amorphous Si77N23 at 2.402 g/cm³ was studied in r²SCAN+rVV10 (remark: a learned potential made the glass; this method failed its lab check; its conductivities tend to be low), where its thermal conductivity (Allen-Feldman, 300 K) equals 0.776 W/(m·K) and its thermal diffusivity D at T = 300 K equals 0.446 mm²/s.

amorphous Ge14As22Se64 was studied in r²SCAN+rVV10 (remark: a learned potential made the glass), where its optical relative permittivity ε_opt equals 7.04 and its static dielectric constant (electronic + ionic) equals 9.66.

Within r²SCAN+rVV10, amorphous Si78Zr22 oxynitride with 51% N (remark: a learned potential made the glass) is found to have a density of 3.382 g cm⁻³, an E of 145.524 GPa, a mean cationic coordination number ⟨CN⟩ of 4.354, a mean bond distance of 1.820 Å and a formation energy relative to the pure elements of -2.040 eV/atom.

amorphous Ge16As31Se53 was studied in r²SCAN+rVV10 (remark: a learned potential made the glass), where its average Z*(As) equals 1.01 e, its average Z*(Ge) equals 2.32 e and its average Z*(Se) equals -1.29 e.